{"formula": "NiC4O4·4H2O", "sg": "C2/c", "xc": "r2SCAN+U+rVV10", "hole effective mass along c [m_0]": 1.3, "hole effective mass along the b axis [m_0]": 4.9, "hole effective mass perpendicular to the bc plane [m_0]": 12}
{"formula": "Tl2BaS2", "sg": "R-3m", "xc": "r2SCAN+rVV10", "basal-plane hole effective mass [m_0]": 0.50, "hole effective mass along c [m_0]": 0.33}
{"formula": "C19H15N2P", "sg": "P-1", "xc": "r2SCAN+rVV10", "effective hole mass at 18 degrees from the direction perpendicular to the a–c plane [m_0]": 4.8, "hole eff. mass (17° from a) [m_0]": 23}
{"formula": "C8H15AlN4O8P2", "sg": "P-1", "xc": "r2SCAN+rVV10", "effective hole mass m_h parallel to [10−1] [m_0]": 5.2}
{"formula": "InGa3N4", "sg": "Cm", "xc": "DFT-r2SCAN", "hole effective mass along the b axis [m_0]": 0.49, "hole effective mass along c [m_0]": 2.0, "hole effective mass perpendicular to the bc plane [m_0]": 2.7}
{"formula": "CsYO2", "sg": "P63/mmc", "xc": "DFT-r2SCAN", "basal-plane hole effective mass [m_0]": 3.4, "hole effective mass along c [m_0]": 0.99}
{"formula": "ilmenite LiNbO3", "xc": "DFT-r2SCAN", "basal-plane hole effective mass [m_0]": 1.9, "hole effective mass along c [m_0]": 3.9}
{"formula": "FrGdCdTe3", "sg": "Cmcm", "xc": "r2SCAN+rVV10", "m_h* along a [m_0]": 0.25, "hole effective mass along c [m_0]": 1.2, "hole effective mass along the b axis [m_0]": 2.8}
{"formula": "CaZnZr2N4", "sg": "Cmcm", "xc": "DFT-r2SCAN", "hole effective mass along c [m_0]": 0.67, "m_h* along a [m_0]": 1.4, "hole effective mass along the b axis [m_0]": 3.4}
{"formula": "calcite-type FeBO3", "xc": "r2SCAN+U", "basal-plane hole effective mass [m_0]": 1.1, "hole effective mass along c [m_0]": 2.2}
{"formula": "HgAu2O4", "sg": "I41/a", "xc": "DFT-r2SCAN", "basal-plane hole effective mass [m_0]": 2.1, "hole effective mass along c [m_0]": 1.5}
{"formula": "Cs8P2S", "sg": "Immm", "xc": "r2SCAN+rVV10", "hole effective mass along the b axis [m_0]": 0.82, "m_h* along a [m_0]": 1.6, "hole effective mass along c [m_0]": 6.1}
{"formula": "Cs2NbBrCl6", "sg": "P-1", "xc": "r2SCAN+rVV10", "effective hole mass m_h parallel to [11−1] [m_0]": 1.4, "hole eff. mass (27° from a) [m_0]": 11}
{"formula": "FeBeSi", "sg": "Fdd2", "xc": "DFT-r2SCAN", "m_h* along a [m_0]": 1.8, "hole effective mass along c [m_0]": 4.8, "hole effective mass along the b axis [m_0]": 5.7}
{"formula": "Zn3In2Te6", "sg": "R3", "xc": "r2SCAN+rVV10", "basal-plane hole effective mass [m_0]": 1.1, "hole effective mass along c [m_0]": 0.72}
{"formula": "TlP3O9", "sg": "Cc", "xc": "DFT-r2SCAN", "hole eff. mass (12° from a) [m_0]": 2.5, "hole mass 12° off the ab-plane normal [m_0]": 10, "hole effective mass along the b axis [m_0]": 17}